DFT results

According to r2SCAN + SOC, electrons in K2AgBi (Cmcm) (remark: The undoped crystal's own electrons and holes change the coefficient by 10 μV/K or more up to 10¹⁸ per cm³ at 900 K, and the second set's often at heavier doping and lower temperature too. Those values hang on the gap, and on giving electrons and holes the same relaxation time. r2SCAN usually makes a gap too narrow. HSE06 gives these bands a gap of 1.12 eV) has a S (600 K, doping 1e+18 cm⁻³) of -445 μV/K, a S (600 K, doping 1e+19 cm⁻³) of -261 μV/K, a S (600 K, doping 1e+20 cm⁻³) of -135 μV/K and a S (600 K, doping 1e+21 cm⁻³) of -89 μV/K. According to HSE06 + SOC, electrons in orthorhombic Ca3SbAs (Pmmn) has a S (900 K, doping 1e+18 cm⁻³) of -668 μV/K, a S (900 K, doping 1e+19 cm⁻³) of -474 μV/K, a S (900 K, doping 1e+20 cm⁻³) of -287 μV/K and a S (900 K, doping 1e+21 cm⁻³) of -124 μV/K. At the r2SCAN + SOC level, electrons in zinc metasilicate ilmenite shows a S (900 K, doping 1e+18 cm⁻³) of -508 μV/K, a S (900 K, doping 1e+19 cm⁻³) of -312 μV/K and a S (900 K, doping 1e+20 cm⁻³) of -136 μV/K. At the r2SCAN + SOC level, electrons in CsAgCl2 (P4/nmm) shows a S (600 K, doping 1e+18 cm⁻³) of -456 μV/K, a S (600 K, doping 1e+19 cm⁻³) of -262 μV/K and a S (600 K, doping 1e+20 cm⁻³) of -99 μV/K. According to r2SCAN+rVV10, monoclinic NbBr4 (niobium tetrabromide) (C2/m) (T/K = 300) has a cutoff frequency for 50% of the phonon heat transport in 100 nm grains of 42 1/cm and a cutoff frequency for 90% of the phonon heat transport in 100 nm grains of 185 1/cm. At the r2SCAN meta-GGA level, cubic rhodium vanadium sulfide Rh3VS4 (P-43m) (T/K = 600) shows a median free path ℓ of the phonons that carry heat of 9.5 nm, a κ-weighted median phonon speed of 2.7 km s⁻¹ and a τ_median of heat-conducting phonons of 3.2 ps. At the HSE06 + SOC level, holes in hexagonal BaTiSi3O9 (P-6c2) shows a maximum power factor divided by relaxation time at 300 K of 13 ×10¹⁰ W/(m K² s), a maximum power factor divided by relaxation time at 600 K of 26 ×10¹⁰ W/(m K² s) and a maximum power factor divided by relaxation time at 900 K of 32 ×10¹⁰ W/(m K² s). At the r2SCAN + SOC level, holes in orthorhombic BaSn2IF5 (Pmma) shows a S (600 K, doping 1e+18 cm⁻³) of 593 μV/K, a S (600 K, doping 1e+19 cm⁻³) of 395 μV/K, a S (600 K, doping 1e+20 cm⁻³) of 199 μV/K and a S (600 K, doping 1e+21 cm⁻³) of 50 μV/K. According to r2SCAN meta-GGA, orthorhombic strontium calcium zinc phosphide SrCaZnP2 (Cmc21) has an RMS atomic displacement (Sr, a axis, 298 K) of 0.094 Å, a Sr rms displacement from equilibrium along b, ⟨u_b²⟩^(1/2), at 298 K of 0.110 Å, a 298 K rms displacement ⟨u_c²⟩^(1/2) of strontium atoms of 0.093 Å, an RMS atomic displacement (Ca, a axis, 298 K) of 0.096 Å, a Ca rms displacement from equilibrium along b, ⟨u_b²⟩^(1/2), at 298 K of 0.104 Å and a 298 K rms displacement ⟨u_c²⟩^(1/2) of calcium atoms of 0.122 Å. At the r2SCAN+rVV10 level, trigonal strontium bismuth telluride Sr2Bi2Te5 (P-3m1) (T/K = 600) shows a wavenumber below which vibrational modes carry 50% of the heat current of 31 1/cm and a wavenumber below which vibrational modes carry 90% of the heat current of 79 1/cm. According to r2SCAN+U, CaFe2Sb2(PO4)6 (R-3) has a 298 K rms displacement ⟨u_c²⟩^(1/2) of calcium atoms of 0.072 Å, an rms displacement of Ca perpendicular to c at 298 K of 0.132 Å, a 298 K rms displacement ⟨u_c²⟩^(1/2) of iron atoms of 0.063 Å, an rms displacement of Fe perpendicular to c at 298 K of 0.075 Å, a 298 K rms displacement ⟨u_c²⟩^(1/2) of antimony atoms of 0.063 Å and an rms displacement of Sb perpendicular to c at 298 K of 0.061 Å. According to HSE06 + SOC, electrons in YbClF (P4/nmm) has a S (600 K, doping 1e+18 cm⁻³) of -505 μV/K, a S (600 K, doping 1e+19 cm⁻³) of -309 μV/K and a S (600 K, doping 1e+20 cm⁻³) of -136 μV/K.